Crystal, Space group, System, Method, Remark, Total magnetization of the cell [μ_B], Highest spin moment of any atom [μ_B]
CaGe2O5, Pbam, "K substituting for Ca, 1 in 4", GGA-PBEsol, -, 1, 0.109
monoclinic MgWO4, -, "bromine incorporated on the oxygen sublattice (Br_{O}) (next to 1 W), site fraction 1/16", MS0, -, 0.999, 0.704
zinc-blende BeTe, -, "platinum incorporated on the beryllium sublattice (Pt_{Be}), site fraction 1/16", r2SCAN+rVV10, "doubtful: the moment doesn't fit the electron count, so bands are partly filled on this k-mesh", 1.852, 0.578
rhombohedral KAlC2O6, "R-3, no. 148", "nitrogen incorporated on the oxygen sublattice (N_{O}), 4.17% N-doped", TASK, -, 1.001, 0.656
β-NaFeO2-type MgSiN2, -, "lutetium incorporated on the magnesium sublattice (Lu_{Mg}), site fraction 1/8", r2SCAN+rVV10, -, 1, 0.152
WMo3S7Te, Pm, "Bi substituting for Mo (site 2 of 3), 1 in 12", r2SCAN+D3(BJ)-ATM, "doubtful: the moment doesn't fit the electron count, so bands are partly filled on this k-mesh", 0.784, 0.113
cubic In2Ge2O7, "Fd-3m, no. 227", "mercury incorporated on the indium sublattice (Hg_{In}), site fraction 1/8", optB88-vdW, -, 1, 0.116
monoclinic Cs2KInBr4, "P2/m, no. 10", "neutral interstitial potassium (K_{i}), 32-atom simulation cell", vdW-DF-cx, -, 1, 0.527